We ran r2SCAN meta-GGA on Ta3Mg in P4/mmm, No. 123 (lattice fixed to that of Ta3In) and found that its ⟨d_NN⟩ is 2.867 Å and its avg. NN distance at the Mg site (14 neighbors) is 3.133 Å.

When CsK2AsO4 in I-42m is calculated with r2SCAN meta-GGA, the enthalpy of formation is -1.85 eV atom⁻¹.

We ran r2SCAN meta-GGA on KHCl2 in R-3m, No. 166 and found that its volume per atom is 30.7 Å^3/atom.

We ran r2SCAN meta-GGA on Pd6GeSi2 in P-62m, No. 189 and found that its calculated energy band gap is 0.00 eV.

We ran PET-OMat-S+D3(BJ) (machine-learned potential) on SrCa2Te3 in P-3m1, No. 164 and found that its Voigt–Reuss–Hill shear modulus is 24.29 GPa, its polycrystalline Young's modulus (Hill) is 60.57 GPa, its elastic modulus C11 is 70.88 GPa, its elastic modulus C12 is 21.07 GPa, its elastic modulus C13 is 28.39 GPa and its elastic modulus C33 is 61.52 GPa.

When RaS2 in C2/c, No. 15 ((001) biaxial strain, ε = +0.8%) is calculated with HSE06 hybrid DFT, the maximum first-shell bond length around sulfur is 2.107 Å and the lattice strain perpendicular to the (001) planes is -0.750 %.

When NbCu3 in I4/mmm, No. 139 is calculated with PET-OMat-S (machine-learned potential), the lowest optical-branch frequency at the BZ center (negative for an imaginary mode) is 162.0 1/cm.

When AlGa3GeO8 in Cm, No. 8 is calculated with DD-r²SCANH, the calculated energy band gap is 6.16 eV.